Computed values

non-crystalline In-Zn oxide of metal composition In:Zn = 5:1, O atom (bonded to 4 In; 2.99 Å from the defect) at an O vacancy with one H 2.3 Å away (charge -1; as H on metal; the missing O was bonded to 1 In and 2 Zn; the metals nearest to the vacant site are Zn at 1.5 Å, Zn at 1.6 Å, In at 1.8 Å, In at 3.0 Å and In at 3.7 Å) | HSE06 on r2SCAN geometries (remark: such values missed their lab check; a learned potential made the glass; it may ionize in a larger cell; metals trap two of the electrons, and in HSE06 such forms are almost never as stable as charge +1) | electric quadrupole coupling constant C_Q of the O-17 nucleus: -1.22 MHz
amorphous InGaZnO4 (cooled at 3 K/ps), O atom (of a hydroxyl; neighbours Ga at 1.90 Å (which has 4 O), Zn at 2.03 Å (4 O), Zn at 2.15 Å (5 O); H at 1.022 Å; 1.02 Å from the defect) at interstitial H (charge -1; as a hydroxyl; nearest metals Ga at 2.3 Å, Zn at 2.4 Å, Zn at 2.5 Å, Zn at 2.6 Å and In at 2.6 Å) | HSE06 on r2SCAN geometries (remark: such values missed their lab check; a learned potential made the glass; it may ionize in a larger cell; metals trap two of the electrons, and in HSE06 such forms are almost never as stable as charge +1; the sign means little, as η is near 1) | electric quadrupole coupling constant C_Q of the O-17 nucleus: 3.89 MHz | electric-field-gradient (EFG) asymmetry η: 0.87
α-cristobalite SiO2(101) surface with 4.9 single silanol groups per nm², band of the antisymmetric C-H stretch of CH3 bonded to N (the highest in wavenumber of 3 such; 3 modes per cell) at the reacting site after the step Hf-O-H* + SiH(NMe2)3 → Hf-O-SiH(NMe2)2* + HNMe2 (earlier: HfCl4 binds at O-H and loses Cl as HCl, then H2O replaces the grafted group's Cl with OH, releasing HCl (three times)), computational cell 1.6 nm² in area | DFT (PBEsol) (remark: the product may have lower forms) | mean bond distance of the stretching bonds: 1.102 Å
gaseous Hf(NMe2)3(OiPr), name: tris(dimethylamido)(isopropoxo)hafnium | binary-encounter-Bethe (BEB) theory on G0W0 levels//ωB97X-D3(BJ) (remark: not checked against measurements) | total ionisation cross section σ_ion for 8 eV electrons: 0.00432 Å² | total ionisation cross section σ_ion for 10 eV electrons: 1.09 Å² | total ionisation cross section σ_ion for 12 eV electrons: 2.82 Å² | total ionisation cross section σ_ion for 15 eV electrons: 6.83 Å² | total ionisation cross section σ_ion for 20 eV electrons: 16.2 Å² | total ionisation cross section σ_ion for 30 eV electrons: 29.4 Å²
(-111) surface of monoclinic HfO2, originally clean, then Br-substituted (O replaced by 2 Br, 3.1 per nm²), recoil ejection of HfBr2 from the surface, outward normal recoil on the HfBr2 moiety as a whole, bridging ligands shared with neighbours included, surface coordination 4 Hf-O/3 Br-Hf, Hf 2.50 Å down from the highest atom, 1.31 nm² surface cell, 0 K | DFT (r2SCAN) | mean Bader charge on the bonded O neighbors before the kick: -1.30 e
saddle point for the gas-phase MoOCl3 + SiH2Cl2 → MoO(SiHCl2)Cl2 + HCl silylation reaction, along the doublet reaction coordinate | ωB97X-D3(BJ) | interatomic distance R(Mo-Cl) of the cleaving bond: 2.47 Å | Mayer bond index of the breaking Mo···Cl bond: 0.65 | interatomic distance R(H-Si) of the cleaving bond: 1.97 Å | Mayer bond index of the breaking H···Si bond: 0.15 | d(Mo–Si) of the forming bond: 2.65 Å | Mayer bond order of the developing molybdenum–silicon bond: 0.72
In_3 cluster on β-Si3N4(10-10) with 4.5 NH2 and 4.5 NH groups per nm², lowest-energy isomer identified, without surface reaction | DFT (PBEsol) (remark: the same calculation in r2SCAN+rVV10 missed its lab check; the flat form isn't level) | Eb/n relative to isolated adatoms (positive = attractive): 0.77 eV | binding energy per atom relative to free atoms (positive = bound): 1.54 eV
non-crystalline In-Zn oxide of metal composition In:Zn = 1:2, O atom (neighbours Zn at 1.95 Å (which has 4 O), Zn at 2.00 Å (4 O), In at 2.06 Å (6 O), In at 2.31 Å (5 O)), quenched sample no. 1, free of defects, convolved with a 1 eV broadening function, energies calibrated on the observed peak of ZnO | r2SCAN with a full core hole (remark: such values missed their lab check; a learned potential made the glass) | oxygen K-edge XAS onset (0.25 Mb cross-section threshold): 531.45 eV | O K-edge XAS centroid (528–548 eV): 538.68 eV | O K-edge XAS peak position (1st of 2 peaks): 533.0 eV | O K-edge absorption peak energy (2nd of 2 peaks): 539.8 eV
the reaction SiH3N(C(CH3)(NCH(CH3)2))(CH(CH3)2)* → SiH2N(C(CH3)(NCH(CH3)2))(CH(CH3)2)* + H* on Ni-terminated δ-Ni2Si(100) (axes b < a < c) | RPBE//rev-vdW-DF2 (remark: a lower, chelated state may have been missed; it probably has a faster way to split; the top lies below the separated reactants or products) | activation energy (Ea) relative to the adsorbed reactant state: -0.10 eV
non-crystalline Ga-Zn oxide of metal composition Ga:Zn = 2:1, Zn atom (bonded to 4 O; 2.99 Å from the defect) at interstitial H (charge +1; as a hydroxyl; nearest metals Ga at 2.3 Å, Zn at 2.4 Å, Ga at 2.5 Å, Ga at 2.5 Å and Zn at 2.6 Å) | HSE06 on r2SCAN geometries (remark: such values missed their lab check; a learned potential made the glass) | ⁶⁷Zn C_Q: -31.1 MHz
monoclinic zirconia [P2_1/c, no. 14], Ca on the Zr site next to Hf on the Zr site, charge -2, atom: Hf with 7 O at 2.07 to 2.23 Å, part of the defect | r2SCAN ΔSCF (remark: such values missed their lab check, which had only other elements; the frozen core may make Hf's shifts 10 to 20% too large) | Hf 4f BE shift referenced to the hafnium-on-zirconium defect with charge 0: -0.34 eV | Hf 4f BE shift due to initial-state effects, relative to the Hf-on-Zr defect at q = 0: -0.33 eV | final-state contribution to the Hf 4f core-level shift relative to Hf on the Zr site in charge state 0: -0.01 eV
the reaction RhF6* → RhF5* + F* on Si-terminated MnP-type RhSi(011) (axes b < a < c) precovered with 10.1 F per nm², 1.58 nm² cell | harmonic transition-state theory on RPBE//rev-vdW-DF2 (remark: the layer has a lower arrangement that the search missed; the saddle has no imaginary mode on a rigid slab; a structure isn't fully relaxed; the surface itself rearranges; the layer rearranges into a higher form than its reference, and a lower one may exist; may include a further rebuilding of the surface; any barrier to entering the layer is left out; may be too fast, as any rise to the separated fragments isn't counted) | log10 of the reactive sticking coefficient at 300 °C, neglecting site blocking by the layer: 0.0
the aqueous cleavage of the Si-O bond of Si(OH)3-OH by acetic acid, 3 further explicit waters, etchant at 1 mol/L, associative path | ωB97M-V/C-PCM//B3LYP-D4 (remark: this method missed its lab check; rough, as its top isn't a saddle) | ΔG‡(25 °C, largest rise from reactants or any earlier minimum): 76.5 kJ mol⁻¹ | log10 of the Eyring rate constant per bond (s⁻¹) at 25 °C and 1 M etchant: -0.6
β-gallium oxide [C2/m, no. 12], Hf on the Ga site next to a Ga vacancy, Ga sites: CN = 4 to O, d_avg = 1.84 Å, and CN = 4 to O, d_avg = 1.84 Å, M = 1 μB (q = -1), 0 μB (q = -2), metastable at q = -1 | DFT (r2SCAN) (remark: it has rearranged away from the named sites; one charge is never the lowest (negative U)) | total mass-weighted distortion ΔQ (-1/-2): 2.35 amu^½ Å | ΔR_max between charge states -1 and -2: 0.12 Å
gas-phase proton-transfer reaction Al(CH3)3 + PH3 → Al(CH3)2(PH2) + CH4 | CCSD(T)//ωB97X-D3(BJ) | enthalpy change from reactants to products at 298 K: -51.2 kJ mol⁻¹
an extra Co atom in amorphous SiO2 of ordinary density, built by bond switching, mean over cells' lowest sites | r2SCAN+rVV10 on r2SCAN geometries (remark: not checked against measurements; the glass is a bond-switching model; charge or spin leaves the guest in some cells; inside a band) | (3+/2+) triple donor level above the valence band: -1.46 eV